When a sheet of HfSSe (+2.4% biaxial strain in its plane) is calculated with PBEsol (remark: without LO-TO splitting), the highest-frequency Γ mode without LO–TO splitting is 293 cm^-1.
We ran PBEsol on Mo₅Nb₂ [Fmmm] (+2% uniaxial strain along [100]) and found that its atomic volume is 16 Å³/atom.
We ran SevenNet-l3i5+D3(BJ) (machine-learned potential) on ordered AlP₀.₅As₀.₅ [R3m] (-0.75% uniaxial strain along [11-20]) and found that its E_strained − E_unstrained is 0.380 meV per atom and its uniaxial normal stress (compression negative) is -0.759 GPa.
We ran MACE-MPA-0 (machine-learned potential) on MoW₂Si₆ [Fmmm] (+1.5% uniaxial strain along [001]) and found that its atomic volume is 14 Å³/atom.
When a 2D slab of SnMo₂WTe₈ (+2.25% uniaxial strain in its plane, at right angles to a shortest lattice vector) is calculated with LDA, the density of states within about 0.2 eV of the Fermi energy is 0.533 states/eV per atom.
We ran optB88-vdW on WNbTe₄ [P-6m2] and found that its atomic volume is 28 Å³/atom.
We ran HSE06 on TaTiBa₂O₆ [P4/mmm] and found that its calculated energy gap is 0.0 eV.
When a 2D slab of MoTaSe₄ (-3% uniaxial strain in its plane, at right angles to a shortest lattice vector) is calculated with PET-MAD-S 1.6 (machine-learned potential), the wavenumber of the lowest-lying optical phonon at the Brillouin zone centre (negative if imaginary) is 90.88 cm^-1.